MEAM (force field) run on orthorhombic MnCo3 (Cmmm) finished: incompressibility = 185 GPa
LAK run on tetragonal CdRhGe3 (I4mm) finished: density of states within about 0.2 eV of the Fermi energy = 0.320 states/eV per atom
GGA-PBEsol run on monoclinic Ga2NP (Cm) finished: lattice parameter along the a axis = 12.91 Å, b = 3.518 Å, lattice parameter c = 6.080 Å, mass per unit volume = 4.982 g/cm3, mean NN distance = 2.071 Å, lattice parameter β (conventional cell) = 117.0 deg
r2SCAN meta-GGA run on orthorhombic CsGaBrF2 (Imm2) finished: calculated VBM–CBM gap = 3.60 eV